Calculated properties

| Formula | Space group | Method | Maximum ρλ over the transport axes [×10⁻¹⁶ Ω m²] |
|---|---|---|---|
| ScMn<sub>2</sub>Pd<sub>5</sub> | I4/mmm, no. 139 | r²SCAN | 23.1 |
| Hf<sub>2</sub>NbIr | P4/mmm, no. 123 | r²SCAN | 19.6 |